Within PBE0-D3(BJ) on r2SCAN+rVV10 geometries, the reaction Si-O + H2 → Si-H + H-O of one molecule with one Si-O bond in amorphous-phase Si2N2O (at one 1.64 Å bond picked for a low transition state, with the attacked Si bonded to 1 O and 3 N, and the leaving O to 2 Si at an angle of 115° to the bond) (remark: the same calculation in r2SCAN+rVV10 missed its lab check on reaction energies; a learned potential made the glass; the attacked bond doesn't fully break) is found to have a reaction energy ΔE referenced to the isolated molecule and the bare glass, negative if favorable of 0.97 eV.
gaseous ReO(OH)⁺ (quartet, cation of: hydroxooxorhenium) was studied in ωB97X-D3(BJ), where its Re partial atomic charge (Hirshfeld) equals 1.08 e, its Hirshfeld charge of the lone O atom attached to the central Re atom equals -0.14 e, its Hirshfeld partial charge of the OH fragment equals 0.06 e, its Hirshfeld spin density on Re equals 2.87, its Hirshfeld spin population of the monatomic O ligand on the central Re equals 0.04 and its Hirshfeld spin density on the hydroxide ligand equals 0.09.
PF3_ads on molybdenum (110) was studied in detailed balance with unit sticking on optB88-vdW//rev-vdW-DF2 (remark: the same calculation in rev-vdW-DF2 missed its lab check on binding energies), where its desorption rate constant at 200 °C, log10(k/s⁻¹) equals 0.9, its desorption rate constant at 300 °C, log10(k/s⁻¹) equals 3.6 and its desorption rate constant at 400 °C, log10(k/s⁻¹) equals 5.4.
Within ωB97X-D3(BJ), gaseous AlCl(SMe)⁺ (singlet, cation of: chloro(methanethiolato)aluminium) is found to have an Al partial atomic charge (Hirshfeld) of 0.85 e, a Cl partial atomic charge (Hirshfeld) of -0.02 e and a Hirshfeld charge on the methanethiolato ligand of 0.17 e.
The reaction C5H13O2Si* + H* → C3H8 + C2H6O2Si* at a full inhibitor layer of trimethoxy(propyl)silane (bound by Si(nPr)(OMe)3 + H* → SiC5H13O2* + CH4O; 1.6 per nm²) on amorphous Ta2O5 with 4.7 OH per nm² (1.27 nm² cell) was studied in transition-state theory on r2SCAN+rVV10 (remark: this method missed its lab check on layers' densities and losses; one patch of a glass that a learned potential made; the loss may only thin the layer; the slab has a lower form; with estimated vibrations), where its log₁₀ of the net reaction rate per surface site (s⁻¹) at 150 °C, side reactions ignored equals -7.8, its log₁₀ of the net reaction rate per surface site (s⁻¹) at 250 °C, side reactions ignored equals -3.7, its log₁₀ of the net reaction rate per surface site (s⁻¹) at 350 °C, side reactions ignored equals -1.0 and its log₁₀ of the net reaction rate per surface site (s⁻¹) at 450 °C, side reactions ignored equals 1.0.
A defect pair of an O-site vacancy and an In dopant on a Hf site (V_O–In_Hf) in monoclinic hafnia (on the O site with 3 Hf neighbours at a mean 2.08 Å, net spin 1 μB at charge 0 and 0 μB at charge -1) was studied in DD-r2SCAN (remark: one charge is never the lowest (negative U); the host also self-traps holes; such values missed their lab check), where its vertical emission energy for radiative capture of a hole by the defect in charge state -1 equals 2.29 eV and its vertical excitation energy from the VBM to the defect level, initial charge state 0 equals 5.36 eV.
a free-standing (001) film of 4 cation layers cut from tetragonal (P42/nmc) ZrO2 (indexed on a 3.6 × 3.6 × 5.2 Å cell, with 2 H2O taken up on each face per 26 Å² cell) was studied in r2SCAN+rVV10 (remark: this method missed its lab check; the film left that phase as it relaxed, and what it became depends on the search), where its ΔE per adsorbed H2O with respect to the clean film (negative when adsorption is favored) equals -1.464 eV.
the gas-phase reaction [InH2(OMe)]2 → 2 InH2(OMe) was studied in a collision-limit estimate on r2SCAN-D4//PBE0-D3(BJ) (remark: not checked against measurements), where its common logarithm of an upper bound on the high-pressure-limit rate constant in s⁻¹ at 200 °C equals -3.5, its common logarithm of an upper bound on the high-pressure-limit rate constant in s⁻¹ at 300 °C equals 0.5 and its common logarithm of an upper bound on the high-pressure-limit rate constant in s⁻¹ at 400 °C equals 3.2.